Calculated properties

H-passivated Si(001)-(2×1) with −3.0% biaxial in-plane strain, reaction Si3H8(g) + H* → SiH3* + Si2H6(g) (exchange with a surface group; the molecule's Si atom gives one of its own H atoms to the leaving group, and takes the surface's) at a surface Si atom, 2.22 nm² supercell by r2SCAN+rVV10 -> Si-Si bond length of the newly formed bond in the product 2.33 Å, new Si-H bond length in the product 1.49 Å